formula & space group & system & method & remark & result \\
\hline
Lu$_{2}$MoO$_{6}$ & C2/c & mobile holes (h⁺) & r²SCAN+SOC & - & Seebeck coefficient at 600 K (doping 1e+18 per cm³) 701 μV/K; Seebeck coefficient at 600 K (doping 1e+19 per cm³) 502 μV/K; Seebeck coefficient at 600 K (doping 1e+20 per cm³) 303 μV/K; Seebeck coefficient at 600 K (doping 1e+21 per cm³) 101 μV/K \\
SmAgPb & P6$_{3}$mc & mobile electrons & r²SCAN+SOC & The undoped crystal's own electrons and holes change the coefficient by 10 μV/K or more up to 10²¹ per cm³ at 300 K, up to 10²¹ at 600 K and up to 10²¹ at 900 K, and the second set's often at heavier doping and lower temperature too. Those values hang on the overlap, and on giving electrons and holes the same relaxation time. r2SCAN can close a real gap. In the DFT code and without spin-orbit coupling, HSE06 gives these bands no gap & Seebeck coefficient at 600 K (doping 1e+18 per cm³) -29 μV/K; Seebeck coefficient at 600 K (doping 1e+19 per cm³) -30 μV/K; Seebeck coefficient at 600 K (doping 1e+20 per cm³) -32 μV/K; Seebeck coefficient at 600 K (doping 1e+21 per cm³) -37 μV/K \\
Ag$_{4}$HgGe$_{2}$S$_{7}$ & Cc & mobile electrons & HSE06+SOC & - & Seebeck coefficient at 600 K (doping 1e+18 per cm³) -377 μV/K; Seebeck coefficient at 600 K (doping 1e+19 per cm³) -190 μV/K; Seebeck coefficient at 600 K (doping 1e+20 per cm³) -62 μV/K \\
CaTe$_{3}$O$_{8}$ & C2/c & mobile holes (h⁺) & r²SCAN+SOC & - & Seebeck coefficient at 600 K (doping 1e+18 per cm³) 735 μV/K; Seebeck coefficient at 600 K (doping 1e+19 per cm³) 537 μV/K; Seebeck coefficient at 600 K (doping 1e+20 per cm³) 338 μV/K; Seebeck coefficient at 600 K (doping 1e+21 per cm³) 136 μV/K \\